Calculated properties

Within LC-ωPBE-D3(BJ)/SMD//B3LYP-D4, the rupture of the Si–N bond of Si(NHSiH<sub>3</sub>)<sub>3</sub>-NH<sub>2</sub> (a model cluster for silicon nitride) by a water molecule with the aid of the F⁻ anion in aqueous solution (3 further explicit waters, etchant at 1 mol/L, associative path) (remark: this method missed its lab check; ωB97M-V's Si-N barriers are far below those from measured etch rates) is found to have a largest free energy barrier at 25 °C measured from the reactants or any preceding minimum of 104.6 kJ mol⁻¹ and a log10 of the pseudo-first-order Eyring rate constant per bond in s⁻¹ at 25 °C and 1 mol/L etchant of -5.5.
the reaction CH2CH* → CH2* + CH* on Ni(111) was studied in RPBE//rev-vdW-DF2 (remark: not checked against measurements), where its energy of reaction with all species adsorbed separately equals 0.11 eV.
A C atom (in C9H24HfN3; bonded to 3 H and N; one of 3 alike) of the adsorbed product of the step Ge-H* + Hf(NEtMe)4 → Ge-Hf(NEtMe)3* + HNEtMe on (2×1)-reconstructed Ge(100) surface with each dimer atom capped by one H (coverage 0.78 per nm²) was studied in r2SCAN+rVV10 (remark: the product may have lower forms), where its min. C-H bond distance equals 1.10 Å, its maximum C–H bond length equals 1.11 Å, its carbon–nitrogen bond length equals 1.45 Å and its height above the topmost non-hydrogen atom of the adsorbate-free surface equals 1.9 Å.
Within r2SCAN+rVV10 on rev-vdW-DF2 geometries, an ordered monolayer of the thiol C11H24S (R-SH → RS* + H*, R = undecyl, H* on a surface anion) on bare monoclinic WO3(001) (1.84 molecules per nm², 1 per cell) (remark: this kind of calculation missed its lab check; such changes were mostly too negative; protons moved, so the layer isn't quite the equation's product) is found to have a coating-induced vacuum level shift without band bending of -1.17 eV.
B<sub>2</sub>H<sub>6</sub> adsorbed on the clean InP(110) surface (coverage 0.68 per nm², intact) was studied in r2SCAN+rVV10, where its adsorbate charge state from Bader charge analysis (net charge, electron gain negative) equals -0.02 e and its vacuum level shift upon adsorption equals -0.17 eV.
Within r2SCAN-D4//ωB97X-D3(BJ), the gas-phase dissociative electron attachment e⁻ + SbH2(tBu) → SbH(tBu) + H⁻ (remark: not checked against measurements) is found to have a thermochemical threshold at 0 K of 2.06 eV.
the acid ionization [Ru(C<sub>2</sub>H<sub>5</sub>O<sub>7</sub>P<sub>2</sub>)(H<sub>2</sub>O)<sub>4</sub>](aq) ⇌ H⁺(aq) + [Ru(C<sub>2</sub>H<sub>5</sub>O<sub>7</sub>P<sub>2</sub>)(OH)(H<sub>2</sub>O)<sub>3</sub>]⁻(aq) (ligand, in any protonation state: 1-hydroxyethane-1,1-diphosphonate) was studied in r2SCAN-D4/SMD//B3LYP-D4 with no outer waters and a literature proton hydration energy (remark: the same calculation in ωB97M-V/SMD missed its lab check; the method's mean absolute error on like measurements is 4.0 log units), where its −log K<sub>a</sub> at 25 °C equals 2.3.
Within PBE0-D4//rev-vdW-DF2, solid Fe(tmeda)(hfac)2 (molecular crystal, space group C2/c, 2 formula units per primitive cell) (remark: the same calculation in rev-vdW-DF2 missed its lab check on differences between like compounds) is found to have a sublimation energy excluding zero-point and thermal contributions of 103.2 kJ mol⁻¹, a sublimation enthalpy at 298 K from the static energy with a −2RT correction of 98.3 kJ mol⁻¹ and a D4 dispersion contribution to the static sublimation energy of 109.5 kJ mol⁻¹.
An O atom (bonded to 3 Ga at 1.83 to 1.89 Å) in a-InGaO (In:Ga = 1:2) (defect-free, quenched sample 2) was studied in LAK on r2SCAN geometries (remark: such values missed their lab check; a learned potential made the glass), where its ¹⁷O C_Q equals 5.10 MHz.
Within HSE06, hydrogen interstitial close to the amorphous HfO<sub>2</sub>/amorphous InGaZnO<sub>4</sub> interface (1.0 Å into the amorphous InGaZnO4 from interface 2, bonded to 1 O at charge +1, bonded to 1 Hf + 2 Zn at charge -1, Fermi level at the VBM of amorphous InGaZnO4, against H2 molecules) (remark: one site in one model; not checked against measurements) is found to have a formation energy (q = +1) of -3.69 eV and a formation energy (q = -1) of 4.47 eV.
Within rev-vdW-DF2, AlH<sub>2</sub>F on Al/Ir-terminated IrAl(110) (remark: a bond is so stretched that an adsorbate may be little more than its pieces) is found to have a smallest bond length between Al of the adsorbate and Ir of the surface of 2.42 Å, a shortest Al-Al bond length at the adsorbate/surface interface of 2.80 Å, a smallest bond length between H of the adsorbate and Ir of the surface of 1.65 Å and an internal Al-F bond length of the adsorbate of 1.65 Å.
The reaction Nb-O + H2O → Nb-OH + H-O of one molecule with one Nb-O bond in Nb<sub>2</sub>O<sub>5</sub> (amorphous) (at one 2.05 Å bond picked as typical, with the attacked Nb bonded to 7 O, and the leaving O to 2 Nb at an angle of 110° to the bond) was studied in r2SCAN on r2SCAN+rVV10 geometries (remark: barely checked against measurements; a learned potential made the glass; other bonds change too; probably about 0.2 eV too low, to judge by coupled cluster on molecules; the search is unsure in glasses with a metal; includes the molecule's move from another atom, where it may react more easily; the attacked bond doesn't fully break), where its transition-state energy above the molecule's lowest state beside the bond equals 1.56 eV.
tetragonal (P4mm) BaTiO<sub>3</sub>(001) sandwiched between RuO<sub>2</sub>-terminated SrRuO<sub>3</sub>(001) electrodes under short-circuit conditions (17 cation planes thick, ending in BaO, cubic perovskite SrRuO3 strained to fit the film, abrupt single-domain model, with Sr in place of all the outermost cations at its top interface, polarized away from the top interface) was studied in r2SCAN+rVV10 (remark: not checked against measurements), where its ratio of the out-of-plane polarization in the middle of the film to that of the bulk equals 58 %.
Within ωB97M-V//r2SCAN+rVV10, bis(ethylcyclopentadienyl)ruthenium adsorbed on a full inhibitor layer of bis(dimethylamino)dimethylsilane (bound by SiMe2(NMe2)2 + H* → SiC4H12N* + C2H7N; 2.3 per nm²) on hydroxylated (-111) surface of monoclinic ZrO<sub>2</sub>, with 4.5 bridging OH groups per nm² (1.33 nm² cell) (remark: not checked against measurements; the reference layer relaxed to a lower form) is found to have an energy change on adsorption of the intact molecule (negative if bound) of -0.67 eV.
Within transition-state theory on r2SCAN+rVV10 with PBEsol's prefactor, a single Au adatom on Ti(0001) (remark: this method missed its lab check on barriers) is found to have a per-path rate constant for hopping in the lowest-barrier direction at 25 °C of 3.6e+10 s⁻¹ and a per-path rate constant for hopping in the lowest-barrier direction at 100 °C of 7.7e+10 s⁻¹.
the aqueous cleavage of the Si-O bond of Si(CH3)2(CH2OC(O)(C(CH3)(=CH2)))-OCH2CH3 by OH⁻ (3 further explicit waters, etchant at 1 mol/L, associative path) was studied in PBE0-D3(BJ)/SMD//B3LYP-D4 (remark: this method missed its lab check; the change with temperature is unreliable), where its log10 of the pseudo-first-order Eyring rate constant per bond in s⁻¹ at 80 °C and 1 mol/L etchant equals 1.6.
The reaction Ru(EtCp)2 → C14H17Ru* + H* (by C-H scission; Ru(EtCp)2 = bis(ethylcyclopentadienyl)ruthenium) at a full inhibitor layer of trimethoxy(propyl)silane (bound by Si(nPr)(OMe)3 → SiC5H13O2* + CH2O* + ½ H2; 2.0 per nm²) on clean Mo(110) (1.54 nm² cell) was studied in r2SCAN+rVV10 (remark: not checked against measurements; an unconfirmed saddle), where its saddle-point energy relative to the isolated reactants equals 0.27 eV, its E<sub>a</sub> from the adsorbed state equals 1.06 eV and its E<sub>TS</sub>(inhibited) − E<sub>TS</sub>(uninhibited), each at its best site equals 3.36 eV.
Within LDA, Hf<sub>0.5</sub>Zr<sub>0.5</sub>O<sub>2</sub> in the tetragonal P42/nmc structure with Pb replacing 3.12% of the cations, charge-balanced by vacancies on 1.56% of the O sites (stress-free, one quasi-random Zr16Hf15PbO63 cell) (remark: not checked against measurements; the cell is held, and may deform if free) is found to have a one third of the trace of the optical dielectric tensor of 5.48.
the post-reaction complex in the gas-phase reaction of Si(OCH<sub>3</sub>)<sub>3</sub>(CH<sub>2</sub>CH<sub>2</sub>CH<sub>3</sub>) with Si(O)(OSiH<sub>3</sub>)<sub>3</sub> to give Si(OCH<sub>3</sub>)<sub>3</sub>(CH<sub>2</sub>CH<sub>2</sub>CH<sub>2</sub>) and Si(OH)(OSiH<sub>3</sub>)<sub>3</sub> (doublet; second reactant: a molecular model of a non-bridging oxygen, which is an Si-O radical; surface modeled: silica) was studied in ωB97X-D3(BJ), where its entropy relative to the separated reactants at 298 K and 1 bar equals -224.1 J/(mol K), its Hirshfeld fragment charge (first reactant) equals 0.33 e and its spin density summed over the first reactant's atoms equals 0.99.
Within LAK on r2SCAN geometries, an O atom (bonded to 3 In at 2.09 to 2.22 Å) in amorphous In2O3 (defect-free, quenched sample 1) (remark: such values missed their lab check; a learned potential made the glass) is found to have a ¹⁷O C_Q of -2.79 MHz.
the reaction cyclo[CH(SiH2)CHCHCHCH]* → (Cp)* + SiH2* on Sc/Si-terminated ScSi(010) (axes c < a < b) was studied in optB88-vdW//rev-vdW-DF2 (remark: not checked against measurements; the program warned about an electronic state), where its energy of reaction with all species adsorbed separately equals -0.79 eV.
Within HSE06-D3//r2SCAN+rVV10, atomic F adsorbed on bare amorphous Al2O3 (coverage 0.90 per nm²) (remark: not checked against measurements; one small patch, and a learned potential made the glass; a bond of the surface opens) is found to have an adsorption energy, negative when adsorption is favourable of -2.90 eV and an adsorption energy per half F<sub>2</sub> molecule consumed, free F<sub>2</sub> as reference of -2.13 eV.
the second transition state in the aqueous cleavage of the Si-C bond of Si(CH2SiH3)F2-CH2SiH3 (a cluster model of SiC or SiCO) by OH⁻ (3 further explicit waters, etchant at 1 mol/L, associative path; at this point: Si-C breaks and H transfer) was studied in B3LYP-D4/C-PCM, where its Si–C distance to the leaving group equals 2.692 Å and its imaginary frequency magnitude equals 361 cm^-1.
Within optB88-vdW//rev-vdW-DF2, the dissociation of CH<sub>3</sub>OH* into CH<sub>2</sub>OH* and H* on N-terminated ε-TaN(10-11) (remark: the same calculation in rev-vdW-DF2 missed its lab check) is found to have an intrinsic activation energy of the surface step, from the adsorbed reactant of 0.88 eV and a saddle-point energy with respect to the gaseous reactant of -0.66 eV.